Calculated properties

CCSD(T)//ωB97X-D3(BJ) run on Cl⁺ fragment ion production via e⁻ + CuCl(N₂) → Cu(N₂) + Cl⁺ + 2e⁻ in the gas phase (remark: not checked against measurements; a ligand is only loosely held, with no true bond) finished: thermochemical threshold energy at 0 K = 17.84 eV
r2SCAN+rVV10 run on a free-standing (101) film of 12 cation layers cut from polar orthorhombic (Pca21) Hf0.5Zr0.5O2, polar axis c, Hf and Zr in alternate planes, bare (remark: not checked against measurements) finished: energy of the crystal that it was cut from relative to the bulk monoclinic (P21/c) phase = 38.7 meV per cation